Calculated properties

When BaBi2Te4 (Cmcm, #63) is calculated with r²SCAN, the r²SCAN bandgap excluding SOC is 0.76 eV.
We ran r²SCAN on LaTiO3Br (C2/m, #12) and found that its r²SCAN bandgap excluding SOC is 3.51 eV.
We ran r²SCAN on ZnCl2 (I-42d, #122) and found that its r²SCAN bandgap excluding SOC is 4.66 eV.
We ran r²SCAN on SrCu2GeSe4 (Pmn21, #31) and found that its r²SCAN bandgap excluding SOC is 0.91 eV.